Calculated properties

Crystal; Symmetry; Case; Method; Formation energy [eV/atom]; measured
Li2SiB3; R-3m, no. 166; -; r2SCAN; -0.22; -
Nb3Sb2; I4/mmm, no. 139; -; r2SCAN; -0.21; -
CrSi2-type WAl2; -; no spin; r2SCAN; -0.02; -
Cu29Se16; Pm, no. 6; -; r2SCAN; -0.13; -
Zr3SnO; Cmcm, no. 63; -; r2SCAN; -1.41; -
Na4B2O5; C2/c, no. 15; -; r2SCAN; -2.17; -
MgMo3C3; Pm-3m, no. 221; -; r2SCAN; 0.22; -
Mn5Al2B2; Cmce, no. 64; -; r2SCAN; -0.25; -
TaC; P63/mmc, no. 194; -; r2SCAN; -0.67; TaC (phase not stated): formation enthalpy = -0.7467 eV/atom (single crystal, 298.15 K, extrapolated to x = 1 from TaC_x data, oxygen bomb calorimetry)
Zn4Ta2O9; C2/c; -; r2SCAN; -2.31; -
Ca6Zn15Sb14; P3; no spin; HSEsol; -0.46; -
NdPtSn; P-62m, no. 189; -; r2SCAN; -1.14; -